DFT results

crystal, space group, system, functional, remark, result
orthorhombic AuZr2B2, "Cmmm, #65", "(110) facet, 12.2 Å film", r2SCAN+SOC, doubtful: it includes the strain energy of another functional's geometry, surface energy per unit area 2.6 J/m2
cubic InZnRhZr, "F-43m, #216", -, PBEsol, -, bulk modulus B 146 GPa